GaN(0001), with NH2 on three in four of the top Ga atoms and NH3 on the rest, after adsorbing 5.7 HCl per nm², 1.05 nm² cell | HSE06//r²SCAN+rVV10 (remark: a rebuilt layer, which a real surface needn't reach; the polar slab has an unscreened field) | E_vac(modified) − E_vac(unmodified), each relative to the potential deep in the slab 1.30 eV
reconstructed hydroxylated tetragonal SrTiO3(001) with SrO termination, μ2-OH bridging two Sr plus lattice OH, after substitution of 6.6 OH/nm² by F, periodic surface cell, 1.21 nm² in area | RPBE//r²SCAN+rVV10 | E_vac(modified) − E_vac(unmodified), each relative to the potential deep in the slab 1.44 eV
Ge(100)-(2×1)-Cl with Cl–Ge–Ge–Cl dimers, after uptake of 0.8 O per nm², periodic surface cell, 1.28 nm² in area | RPBE//r²SCAN+rVV10 (remark: a rebuilt layer, which a real surface needn't reach; r2SCAN+rVV10 missed its lab check on level shifts) | E_vac(modified) − E_vac(unmodified), each relative to the potential deep in the slab 0.05 eV